Calculated properties

interstitial C at the Σ3 (112)[1-10] symmetric tilt grain boundary in L12 Al3Sc, most stable interstitial site, one solute atom per 1.64 nm² | DFT-r2SCAN (remark: not checked against measurements) | segregation energy, E_seg, with the solute at an interstitial site in bulk Al₃Sc as reference (negative for attraction) -0.79 eV